compound	space group	theory	magnetic moment [μB/atom]
Sc3TiIn4	P4/mmm	r²SCAN	0.1
orthorhombic RuMgY3	#69	r²SCAN	0.0
tetragonal ZnTi8	#139	r²SCAN	0.0
tetragonal AgCu4Pd15	#123	r²SCAN	0.0